Computed values

When HfSbS4 (C2/m) is calculated with r2SCAN+D3(BJ), the computed band gap is 0.00 eV.
When ZrPo (P6_3/mmc, no. 194) (uniaxial ε_[1-100] = +1.5%, ε⊥ = 0) is calculated with HSE06, the computed band gap is 0.00 eV.
We ran HSE06 on MgCu2WN4 (I-42m) and found that its computed band gap is 0.00 eV.
When NiCdO2 (Pmmm, no. 47) is calculated with WC (remark: doubtful: the gap is so narrow that the bands may be crossed or inverted), the computed band gap is 0.05 eV.
We ran HSE06 on Cr2Ir3Pt3 (Fmmm) (on the lattice of Cr2Co3Ir3) (remark: doubtful: it relaxed to a cell whose proportions differ from the given one's by over 8%) and found that its computed band gap is 0.00 eV.
We ran HSE06 on Mo2WTe6 (C2/m, no. 12) ((001) in-plane biaxial strain of +1.2%) and found that its computed band gap is 0.00 eV.
We ran HSE06 on Zr3Sr2O8 (C2/m, no. 12) (at p = 8 GPa) and found that its computed band gap is 5.59 eV.
When TiHf2SiO8 (Cmm2, no. 35) ((001) in-plane biaxial strain of -2%) is calculated with LDA, the computed band gap is 2.08 eV.
When BiInSSe2 (P3m1, no. 156) is calculated with optB88-vdW, the computed band gap is 0.85 eV.
When ordered Zr0.375Hf0.625Si (Pm, no. 6) (at the lattice parameters of Zr3Ti5Si8) is calculated with PBEsol, the computed band gap is 0.00 eV.
We ran PBEsol+U on Ti4SrBa3O10 (I4/mmm, no. 139) and found that its computed band gap is 0.00 eV.
When C8H8N18O8 (P-1, no. 2) ((001) in-plane biaxial strain of +2%) is calculated with r2SCAN+D4, the computed band gap is 1.90 eV.